Simulation summary

* orthorhombic tin monosulfide (0 1 0) (Pnma), thickness t = 8.0 Å: GGA-PBE electron affinity 4.0 eV; vs observed: SnS (Pnma): electron affinity 3.65 eV (single crystal, 300 K, XPS and IPES)
* tetragonal Nb2ZrTiO8 (I-42m): GGA-PBE energy of formation -2.8 eV/atom